Computed values

1. the reaction COOH* → CO2* + H* on Mo(321): r2SCAN+rVV10//rev-vdW-DF2 (remark: the same calculation in rev-vdW-DF2 missed its lab check) activation barrier from the adsorbed reactant 0.66 eV
2. reaction HCl* → Cl* + H* on Si-terminated tetragonal MoSi2(112) precovered with 4.8 Cl per nm², slab area 1.24 × 10⁻¹⁴ cm² per cell: optB88-vdW//rev-vdW-DF2 (remark: the same calculation in rev-vdW-DF2 missed its lab check on clean surfaces' barriers; the surface itself rearranges; the layer rearranges into a higher form than its reference, and a lower one may exist) activation barrier from the adsorbed reactant 0.56 eV, reverse activation barrier from the separately adsorbed products 1.48 eV, energy of the transition state relative to the gas-phase reactant 0.28 eV, energy of the transition state less that on the clean surface, both relative to the gas 0.34 eV